Calculated properties

formula	symmetry	case	theory	remark	result
hexagonal Bi2Si3O9	P63/m, No. 176	Re-for-Si substitution (ReSi), 1 in every 6 substituted	r2SCAN	doubtful: two programs disagree under PBEsol	maximum local spin moment 0.494 μB
tetragonal Ca5Zn4Ge	P4/mmm, No. 123	(110)-oriented surface, 5.1 Å thin film	r2SCAN	-	surface energy 0.67 J/m2
hexagonal Mg4IrPtSn2	P-6m2, No. 187	Mn-for-Ir substitution (MnIr), 1 in every 4 substituted	HISS	-	average DOS within approximately ±0.4 eV of the Fermi level 0.221 states/eV per atom; spin polarization ratio near the Fermi energy -21.16 %; maximum local spin moment 4.279 μB
monoclinic Y3Sc2InN6	P2/m, No. 10	neutral Sc antisite on the Y site (ScY) (site 2 of 2), 24-atom cell, chemical potentials of the pure elements	PET-MAD-S 1.6 (machine-learned potential)	-	defect formation enthalpy ΔHf -0.39 eV
ZrVN2	I41/amd	Co substituting for V, 1 in 8	TM	not the ground state; doubtful: it includes the strain energy of another functional's geometry	substitution energy 2.01 eV
rhombohedral SrAl2As2	R-3m, No. 166	-	optB88-vdW	-	computed largest eigenvalue gap in the neighborhood of the Fermi level 0.222 eV; computed energy of the lowest unoccupied state relative to the highest occupied state 0.222 eV
hexagonal La2Pt3Sn	P63/mmc, No. 194	neutral Pt vacancy (VPt) (next to 3 Pt), 36-atom simulation cell	HSE06	-	average DOS within approximately ±0.4 eV of the Fermi level 0.505 states/eV per atom
orthorhombic Ba2Cu3O5	Cmmm, No. 65	-	rMS-RPBEl	-	average DOS within approximately ±0.4 eV of the Fermi level 0.264 states/eV per atom
tetragonal MnPdP	P4/nmm, No. 129	(100)-oriented surface, 5.4 Å thin film	HSE06	doubtful: it includes the strain energy of another functional's geometry	surface energy 0.47 J/m2
orthorhombic MgCoF4	Cmmm, No. 65	O-for-F substitution (OF) (next to 1 Co and 2 Mg), 6.25% O doping, +1% biaxial strain in the (001) plane ({001} in the parent tetragonal cell)	HISS	doubtful: the result may have an error that comes from the set-up or the analysis	maximum local spin moment 2.884 μB
monoclinic ordered Ga0.875Al0.125P0.875As0.125	Cm, No. 8	neutral P vacancy (VP) (site 6 of 7), 32-atom cell, chemical potentials of the pure elements	MACE-MPA-0 (machine-learned potential)	-	defect formation enthalpy ΔHf 2.68 eV
AuIn2	Fm-3m	-	r2SCAN	-	average DOS within approximately ±0.2 eV of the Fermi level 0.334 states/eV per atom; avg. Fermi velocity vF 11.99 10⁵ m/s
tetragonal MoNi9Ga2	P4/mmm, No. 123	neutral Ga antisite on the Mo site (GaMo), 48-atom cell, chemical potentials of the pure elements	rev-vdW-DF2	doubtful: it includes the strain energy of another functional's geometry	defect formation enthalpy ΔHf -0.99 eV
tetragonal CsO4Br	I41/amd, No. 141	(001)-oriented surface, 18.5 Å thin film	HSE12s	doubtful: it includes the strain energy of another functional's geometry	surface energy 0.08 J/m2
hexagonal Mg3Y3AgZn2	P-62m, No. 189	(10-10)-oriented surface, 6.5 Å thin film	HSE06	-	computed band gap 0.00 eV
tetragonal Ba2MgAg2	P4/mbm, No. 127	neutral Mg vacancy (VMg), 30-atom simulation cell	HSE06	-	average DOS within approximately ±0.4 eV of the Fermi level 0.630 states/eV per atom
monoclinic HfH2Se2	C2/m, No. 12	-	PBEsol	doubtful: it relaxed to a cell whose proportions differ from the given one's by over 8%	directionally averaged hole effective mass (harmonic mean) 0.247 mₑ; polycrystalline shear modulus in the Voigt-Reuss-Hill approximation 8.83 GPa; E_Hill 21.29 GPa; νH 0.205; polycrystalline longitudinal sound velocity 2.171 km s⁻¹
trigonal Na6OTe2	P-3m1, No. 164	(10-10)-oriented surface, 5.9 Å thin film	HSE06	-	valence band maximum below the vacuum level 4.96 eV
Sr3LiPd3	Cmcm	-	r2SCAN	-	computed band gap 0.00 eV
tetragonal ordered In0.5Al0.5P0.25As0.75	P-4m2, No. 115	Sn-for-P substitution (SnP), 1 in every 4 substituted	r2SCAN	doubtful: the k-mesh, or the interpolation on it, may be too coarse	total magnetic moment per cell 0.333 μB; maximum local spin moment 0.075 μB
monoclinic ordered Fe5Ga0.5Al2.5	C2, No. 5	neutral Fe antisite on the Al site (FeAl) (next to 10 Fe), 32-atom simulation cell	HSE06	doubtful: the cells may differ in a second way, such as a distortion that only some of them made, so their differences needn't come from the stated change	average DOS within approximately ±0.4 eV of the Fermi level 0.297 states/eV per atom; spin polarization ratio near the Fermi energy -34.80 %; total magnetic moment per cell 55.26 μB; maximum local spin moment 3.135 μB
ZrSn4S10	C2/m	-	EV93	doubtful	me* 1.55 mₑ
Cd4Au4In3Sn	P-43m	-	r2SCAN	-	V/N 23.3 Å³/atom
tetragonal WTi3C4	I4/mmm, No. 139	(100)-oriented surface, 4.3 Å thin film	r2SCAN+SOC	-	work function φ 3.53 eV
WC-type ZrSe	-	(11-20)-oriented surface, 10.6 Å thin film	HSE06	-	average DOS within approximately ±0.2 eV of the Fermi level 0.236 states/eV per atom
monoclinic Pt3S2Se2Te2	C2/m, No. 12	(001)-oriented surface, 17.4 Å thin film	PBEsol	-	average DOS within approximately ±0.2 eV of the Fermi level 0.355 states/eV per atom
tetragonal FePd2Au	P4/mmm, No. 123	(110)-oriented surface, 3.9 Å thin film	rMS-RPBEl	-	computed band gap 0.00 eV
rutile SnO2	P42/mnm, No. 136	Mg-for-Sn substitution (MgSn), 1 in every 8 substituted	LAK	doubtful: it includes the strain energy of another functional's geometry	substitution energy 2.61 eV
ZnAl2Se4	I-42m	(101) surface, 4.9 Å film	BLYP	doubtful: it includes the strain energy of another functional's geometry	surface energy 0.37 J/m2
orthorhombic Ag5Sn	Cmmm, No. 65	(100)-oriented surface, 6.3 Å thin film	EV93	-	average DOS within approximately ±0.2 eV of the Fermi level 0.401 states/eV per atom
rhombohedral Mg4IrRh3	R-3m, No. 166	neutral Ir antisite on the Mg site (IrMg) (next to 3 Ir and 5 Rh), 32-atom simulation cell	r2SCAN	-	average nearest-neighbor outward relaxation at the defect site -0.048 angstrom; maximum atomic displacement in the host lattice 0.077 angstrom
HgZn3SSe3	Cm	-	PET-MAD-S 1.6 (machine-learned potential)	-	compression modulus 60 GPa